First-principles data

Formula  Space group  Functional  Result
triclinic C$_{14}$H$_{18}$BrClN$_{2}$  P-1  r2SCAN+rVV10  elastic tensor component C$_{45}$ 1.5 GPa; elastic tensor component C$_{46}$ -1.7 GPa; elastic tensor component C$_{56}$ -2.1 GPa
tetragonal Sr$_{2}$TiPt$_{4}$Sn$_{3}$  P-4m2  r2SCAN  Bader volume averaged over Sr sites 18.9 Å³; Bader volume averaged over Ti sites 12.8 Å³; Bader volume averaged over Pt sites 28.0 Å³; Bader volume averaged over Sn sites 21.0 Å³
C16H8F6  C2/c  r2SCAN+rVV10  minimum C–H interatomic distance 1.08 Å; minimum C–F interatomic distance 1.33 Å; distance between nearest carbon atoms 1.37 Å
monoclinic CaMg$_{3}$Ta$_{2}$N$_{6}$  C2/m  r2SCAN  spin-orbit-corrected cohesive energy E$_{coh}$ 5.53 eV atom⁻¹
Ba2ZnIn  P4/mmm  r2SCAN  density of states at the Fermi level 0.71 per eV per atom
tetragonal CaAgSeF  P4/nmm  r2SCAN  EFG tensor eigenvalue V$_{zz}$ for Se 12.3 ×10²¹ V/m²; (V$_{xx}$ − V$_{yy}$)/V$_{zz}$ at the Se site 0.00; EFG tensor eigenvalue V$_{zz}$ for F -0.24 ×10²¹ V/m²; (V$_{xx}$ − V$_{yy}$)/V$_{zz}$ at the F site 0.00
tetragonal Sc$_{5}$GaGe$_{2}$  I4/mcm  r2SCAN  perceptual lightness L* 71; a* coordinate in CIELAB color space 6; CIELAB yellow-blue coordinate b* 0.00; chroma (C*$_{ab}$) 6
rhombohedral RaRhF$_{6}$  R-3m  r2SCAN  energy above the convex hull 0.0 meV atom⁻¹; cohesive energy of the solid 4.26 eV atom⁻¹; ρ$_{calc}$ 5.99 g/cm³; formation energy per atom including spin-orbit coupling -2.737 eV atom⁻¹